First-principles data

1. L10 MgIn, (110) facet, 14.0 Å thin film: DFT-PBE density of states within about 0.2 eV of the Fermi level 0.467 states/eV per atom
2. Ca₂PdCd (Amm2, orthorhombic): revPBE density of states within about 0.2 eV of the Fermi level 0.588 states/eV per atom, mean Fermi velocity 4.875 10⁵ m/s
3. HfWO4 (Cmmm), (010) surface, 10.5 Å film: DFT-PBE density of states within about 0.2 eV of the Fermi level 0.682 states/eV per atom
4. LaNiBN (P4/nmm, tetragonal), (100) facet, 3.8 Å thin film: DFT-PBE density of states within about 0.2 eV of the Fermi level 0.575 states/eV per atom
5. Ta, (111) film, approximately 10 Å thick, with Au on the outermost Ta sites: DFT (LDA) density of states within about 0.2 eV of the Fermi level 1.167 states/eV per atom
6. L12 MgAg₃: WC density of states within about 0.2 eV of the Fermi level 0.292 states/eV per atom, mean Fermi velocity 11.97 10⁵ m/s
7. Co3Cu3Al2 (R-3m): DFT-PBEsol density of states within about 0.2 eV of the Fermi level 0.807 states/eV per atom, spin polarisation near the Fermi level -45.16 %, largest spin moment on one atom 1.266 μB
8. ZrTe₂ (P-3m1, trigonal), sheet, 1-layer: DFT (LDA) density of states within about 0.2 eV of the Fermi level 0.343 states/eV per atom
9. Ga₃N₂As (I-4m2, tetragonal), (100) facet, 3.5 Å thin film: PBE+D3 density of states within about 0.2 eV of the Fermi level 0.110 states/eV per atom
10. W₂Mo₅ (R-3m, rhombohedral), (0001) facet, 12.7 Å thin film: DFT-PBEsol density of states within about 0.2 eV of the Fermi level 0.785 states/eV per atom
11. orthorhombic NiSi (Pnma, orthorhombic): DFT-r2SCAN density of states within about 0.2 eV of the Fermi level 0.258 states/eV per atom
12. BaCu₂As₂ (I4/mmm, tetragonal), (101) facet, 3.9 Å thin film: DFT-PBE density of states within about 0.2 eV of the Fermi level 0.339 states/eV per atom
13. C40 TaSi₂, (0001) facet, 4.4 Å thin film: DFT (LDA) density of states within about 0.2 eV of the Fermi level 0.614 states/eV per atom
14. MnS₂ (Pa-3, cubic), (001) facet, 5.4 Å thin film: DFT-r2SCAN (remark: doubtful) density of states within about 0.2 eV of the Fermi level 0.123 states/eV per atom, spin polarisation near the Fermi level -71.80 %
15. Ag₂Cu₂Al (R3m, rhombohedral), (11-20) facet, 4.2 Å thin film: DFT-r2SCAN (remark: doubtful) density of states within about 0.2 eV of the Fermi level 0.399 states/eV per atom
16. Ta₂O₅, (010) film, approximately 13 Å thick, with S on the outermost O sites: DFT-PBE density of states within about 0.2 eV of the Fermi level 0.303 states/eV per atom